1. CuCoSe4 (space group P21/c): r2SCAN meta-GGA (remark: metallic, and in good metals electrons carry most of the heat) Pugh's ductility index (B/G) 1.89, longitudinal speed of sound 4.56 km/s, v_t 2.54 km/s, Debye velocity 2.83 km/s, Debye temperature 322 K, minimum lattice thermal conductivity κ_min 0.78 W/m·K
2. ScNb3Fe8 (space group R3m): r2SCAN meta-GGA (remark: metallic, and in good metals electrons carry most of the heat) Pugh's ductility index (B/G) 1.68, longitudinal speed of sound 6.03 km/s, v_t 3.48 km/s, Debye velocity 3.86 km/s, Debye temperature 478 K, minimum lattice thermal conductivity κ_min 1.3 W/m·K
3. SrLa2RhO6 (space group P21/c): r2SCAN meta-GGA Pugh's ductility index (B/G) 3.02, longitudinal speed of sound 5.54 km/s, v_t 2.65 km/s, Debye velocity 2.98 km/s, Debye temperature 364 K, minimum lattice thermal conductivity κ_min 1.0 W/m·K
4. C2H7N7 (space group Pnma): r2SCAN+rVV10 Pugh's ductility index (B/G) 2.41, longitudinal speed of sound 4.04 km/s, v_t 2.09 km/s, Debye velocity 2.34 km/s, Debye temperature 328 K, minimum lattice thermal conductivity κ_min 1.0 W/m·K
5. Sr6Bi2Ga12O27 (space group R3): r2SCAN meta-GGA Pugh's ductility index (B/G) 2.09, longitudinal speed of sound 5.03 km/s, v_t 2.72 km/s, Debye velocity 3.03 km/s, Debye temperature 369 K, minimum lattice thermal conductivity κ_min 0.97 W/m·K
6. Zr3Fe8Zn (space group R3m): r2SCAN meta-GGA (remark: metallic, and in good metals electrons carry most of the heat) Pugh's ductility index (B/G) 1.92, longitudinal speed of sound 5.37 km/s, v_t 2.98 km/s, Debye velocity 3.32 km/s, Debye temperature 407 K, minimum lattice thermal conductivity κ_min 1.1 W/m·K
7. SrPd2Ag3 (space group P6/mmm): r2SCAN meta-GGA (remark: metallic, and in good metals electrons carry most of the heat) Pugh's ductility index (B/G) 2.40, longitudinal speed of sound 4.03 km/s, v_t 2.09 km/s, Debye velocity 2.34 km/s, Debye temperature 255 K, minimum lattice thermal conductivity κ_min 0.62 W/m·K
8. Ba2Zn2Ge (space group C2/m): r2SCAN meta-GGA (remark: metallic, and in good metals electrons carry most of the heat) Pugh's ductility index (B/G) 1.67, longitudinal speed of sound 3.23 km/s, v_t 1.87 km/s, Debye velocity 2.07 km/s, Debye temperature 196 K, minimum lattice thermal conductivity κ_min 0.39 W/m·K